First-principles data

[TASK] Cu2ZnSnS4 (I-42m): theoretical largest energy gap near the Fermi level = 0.726 eV, theoretical HOMO-LUMO gap = 0.726 eV
[HSE06+D3(BJ)] I (P2/c), neutral lattice vacancy (V_I) (site 1 of 2), 32-atom cell (remark: doubtful: a missing or small moment may come from starting with too little spin, or none): theoretical largest energy gap near the Fermi level = 1.331 eV, theoretical HOMO-LUMO gap = 0.000 eV; vs lab value: undoped I (Cmce): band gap = 1.25 eV (bulk crystalline iodine)
[B3LYP] Ba8Sr4O11N (C2) (remark: doubtful): theoretical largest energy gap near the Fermi level = 2.558 eV
[r2SCAN+D3(BJ)] Cd3Zn3S2Se4 (Pm), neutral vacancy on the zinc sublattice (V_Zn) (site 2 of 3), 24-atom cell: theoretical largest energy gap near the Fermi level = 1.501 eV, theoretical HOMO-LUMO gap = 0.000 eV